DFT results

At the RPBE ΔSCF on r2SCAN+rVV10 geometries level, an S atom (bonded to 4 F, and to 2 Ru of the surface) of intact adsorbed SF4 on uncovered (0001) face of ruthenium (0.99 nm⁻² coverage) (remark: not checked against measurements; at best metastable, as a reacted form is lower) shows a core-level S 2p3/2 binding-energy shift (relative to S bonded to 4 F in gaseous SF4, after adding the adsorbate-free surface's work function) of -5.86 eV.
At the r2SCAN ΔSCF on r2SCAN+rVV10 geometries level, an S atom (bonded to O and 2 Cl) of intact adsorbed SOCl2 on bare Si(100), with buckled dimers (p(2×2)) (coverage 0.85 per nm²) (remark: not checked against measurements; at best metastable, as a reacted form is lower; a bond of the surface opens; less sure, as electrons probably drifted into a level that the hole pulls down) shows a core-level S 2p3/2 binding-energy shift (relative to S bonded to O and 2 Cl in gaseous SOCl2) of -6.10 eV and a final-state (screening) part of the S 2p3/2 shift (relative to S bonded to O and 2 Cl in gaseous SOCl2) of -3.92 eV.
At the HSE06 ΔSCF on r2SCAN+rVV10 geometries level, an S atom (in a molecule with no bond to the surface; bonded to 3 O and C) of intact adsorbed MeSO3H on SiO2 (amorphous, Si-CH3 coverage 4.1 nm⁻²) (0.69 nm⁻² coverage) (remark: not checked against measurements; one small patch, and a learned potential made the glass) shows a core-level S 2p3/2 binding-energy shift (relative to S bonded to 3 O and C in gaseous MeSO3H) of -1.62 eV.